At the DFT (PBEsol) level, K2Li4LaAcAs4 (C2/m) shows an average distance from K to its 12 nearest neighbors of 3.455 Å.